{"compound": "hydroxyl-terminated beta-Ga2O3 (010) surface carrying 5.8 OH/nm² at terminal sites and 5.8 OH/nm² at bridging sites", "system": "surface Ga atom (bonded to 5 O, and to Cl of the adsorbate; 1.8 Å below the adsorbate-free surface's top heavy atom) beside reacted SiMe3Cl (split into C3H9Si (on O) and Cl (on Ga)), surface coverage 0.73 nm⁻²", "method": "PBEsol ΔSCF on r²SCAN+rVV10 geometries", "remark": "its lab check passed, but had no case like this; other products may be lower", "Ga 2p3/2 binding energy shift relative to the substrate peak [eV]": 0.04}